ordered SnHf₀.₅Zr₀.₅O₃ [Fm3̄m] by MACE-MPA-0 (machine-learned potential) => formation energy from the elements -2.50 eV/atom
copper(I) aluminate [P4/mmm] by DFT-LDA (remark: doubtful: it includes the strain energy of another functional's geometry) => formation energy from the elements -1.53 eV/atom
ordered Sn₀.₁Si₀.₉ [I4̄] by GGA-PBEsol => formation energy from the elements 0.04 eV/atom
Rb₃TaNb₂O₉ (rubidium tantalum niobium oxide) [Cm] by SevenNet-0 (machine-learned potential) => formation energy from the elements -2.47 eV/atom